DFT results

compound, system, method, remark, mean bond length in cation layer 1 (counted from the polarization's positive face) [Å], mean bond length in cation layer 2 (counted from the polarization's positive face) [Å], mean bond length in cation layer 3 (counted from the polarization's positive face) [Å], mean bond length in cation layer 4 (counted from the polarization's positive face) [Å], mean bond length in cation layer 5 (counted from the polarization's positive face) [Å], mean bond length in cation layer 6 (counted from the polarization's positive face) [Å]
a free-standing (011) film of 8 cation layers cut from polar orthorhombic (Pca21) HfO2, "polar axis c, with 2 × (OH⁻ added on the positive face and H⁺ added on the negative face) per 37 Å² cell", r2SCAN+rVV10, not checked against measurements; it may have no barrier to the lower form; only metastable, 2.088, 2.124, 2.124, 2.140, 2.144, 2.139